Simulation summary

rutile TiO2 in P42/mnm, interstitial H next to interstitial H, charge 0, spin 1, about C1 symmetry, nucleus: Ti with 6 O at 1.98 to 2.04 Å, with the most spin by HSE06 (remark: not checked against measurements) => quadrupole coupling eQVzz/h of ⁴⁷Ti 37.0 MHz, field-gradient asymmetry η 0.06